Simulation summary

tetragonal O4 Si1 Zn2 (I$\bar{4}$2m), (101) facet, 8.1 Å film; DFT-PBEsol; EA 4.3 eV
tetragonal Ag2 Ca1 Zn2 (I4/mmm), neutral zinc vacancy (VZn), 25-atom cell; DFT-r2SCAN; electronic DOS in a window of about ±0.4 eV centered on the Fermi energy 0.428 states/eV per atom
orthorhombic Au3 Cu13 (Amm2); DFT (LDA); electronic DOS in a window of about ±0.4 eV centered on the Fermi energy 0.293 states/eV per atom
In3Sb2 (P-3m1), (10-10) surface, 8.5 Å film; DFT (LDA) (remark: doubtful); E$_{vac}$ − E$_F$ 4.5 eV
YIrZn (Cmcm), (100) surface, 6.2 Å film; DFT-r2SCAN; electronic DOS in a window of about ±0.2 eV centered on the Fermi energy 0.434 states/eV per atom
RhIn2 (I4/mcm), (101) surface, 6.4 Å film; MACE-MPA-0 (machine-learned potential) (remark: doubtful: the cells may differ in a second way, such as a distortion that only some of them made, so their differences needn't come from the stated change); surface energy 0.8 J/m2
BaMgGe (Pnma); MACE-MPA-0 (machine-learned potential); bulk modulus 34 GPa
tetragonal Al1 Nb1 O6 Sr2 (I4/m), oxygen-site chlorine (ClO) (site 1 of 2), 1 in 24; DFT-HSE06; calculated widest DOS gap near the Fermi level E$_F$ 4.356 eV; calculated energy separation between the highest filled and lowest empty states 0.000 eV